crystal	theory	remark	result
cubic Ge(111) with a tetragonal PdSe(100) overlayer	r²SCAN+rVV10 with HSE06 band edges	-	valence offset (film less substrate) -0.637 eV; conduction offset (film less substrate) -0.400 eV
cubic Sc4C3(100)/orthorhombic Si2N2O(110)	r²SCAN+rVV10	-	work of separation 2.62 J/m²; shortest distance across 1.55 Å; interface dipole -0.998 eV
P6/mmm TaB2(0001) on I-42m Cu2ZnSiTe4(103)	r²SCAN+rVV10 with HSE06 band edges	this method failed a lab check: a barrier's change between two metals on one substrate	electron barrier 0.617 eV; hole barrier 0.261 eV
tetragonal MnIr(112) on top of orthorhombic Ta3N5(001)	r²SCAN+rVV10 with HSE06 band edges	this method failed a lab check: a barrier's change between two metals on one substrate	electron barrier 0.576 eV; hole barrier 1.66 eV
tetragonal TiAl3(001)/L21 Co2FeAl(110)	r²SCAN+rVV10	-	work of separation 3.98 J/m²; shortest distance across 2.39 Å; contact potential -0.576 eV
CsCl-type HoHg(110)/monoclinic Sc2Si2O7(110), coincidence cell 2	r²SCAN+rVV10	this method failed a lab check: work of separation	work of separation 1.56 J/m²
tetragonal Bi2O2Se(101)/orthorhombic Na2PtO2(011)	r²SCAN+rVV10	-	work of separation 0.881 J/m²; shortest distance across 2.25 Å; interface dipole 1.34 eV
MoxW1−xTe2 (x = 0.25)/PtSeS vdW heterojunction	HSE06 with r²SCAN's spin-orbit shift	-	theoretical lower sheet's gap 2.11 eV; theoretical upper sheet's gap 1.22 eV